Calculated properties

Hf2MoCN2 in Imm2 / r2SCAN meta-GGA / density of states within about 0.2 eV of the Fermi level: 0.372 states/eV per atom / Drude plasma energy (mean over directions): 4.666 eV / resistivity times mean free path, ρλ (mean over directions): 12.80 10⁻¹⁶ Ω m²
PbAu3Sr2 in R-3m / HSE06 hybrid DFT / density of states within about 0.2 eV of the Fermi level: 0.371 states/eV per atom
ZnZr5 in P-62m / HSE06 hybrid DFT / density of states within about 0.2 eV of the Fermi level: 0.478 states/eV per atom
Ni2Ti in Cmcm, ε_[010] = -1%, uniaxial / vdW-DF3-opt2 (remark: doubtful: the average over energy may be far from the value at the Fermi level itself, and can even change the other way) / density of states within about 0.2 eV of the Fermi level: 0.892 states/eV per atom
AlAg2Sc3 in P-3m1 / GAM / density of states within about 0.2 eV of the Fermi level: 1.008 states/eV per atom
Ti2MnB6 in R-3m / vdW-DF-cx / density of states within about 0.2 eV of the Fermi level: 0.460 states/eV per atom / spin polarisation near the Fermi level: 42.40 % / largest spin moment on one atom: 2.187 μB
AlB2-type magnesium diboride, [1-100]–[11-20] shear strain: +4.5% / r²SCAN+rVV10 / density of states within about 0.2 eV of the Fermi level: 0.214 states/eV per atom / mean Fermi velocity: 8.800 10⁵ m/s / energy relative to the unstrained cell: 11.38 meV/atom / shear stress: 8.462 GPa
AlNi2Pt in I-4m2 / GGA-PBEsol / density of states within about 0.2 eV of the Fermi level: 1.204 states/eV per atom / mean Fermi velocity: 2.144 10⁵ m/s / spin polarisation near the Fermi level: -23.74 % / shear modulus (Hill average): 77.29 GPa / Young's modulus (Hill average): 207.2 GPa / elastic constant C11: 282.9 GPa
AgScY in I4mm / LAK / density of states within about 0.2 eV of the Fermi level: 1.546 states/eV per atom / mean Fermi velocity: 2.105 10⁵ m/s
SnGaCo in F-43m / HSE06 hybrid DFT / density of states within about 0.2 eV of the Fermi level: 0.440 states/eV per atom / mean Fermi velocity: 9.233 10⁵ m/s
Al4NAs2Bi in I-4 / vdW-DF3-opt2 / density of states within about 0.2 eV of the Fermi level: 0.123 states/eV per atom
Si5C in Imm2, at p = 4.5 GPa / r2SCAN meta-GGA / density of states within about 0.2 eV of the Fermi level: 0.053 states/eV per atom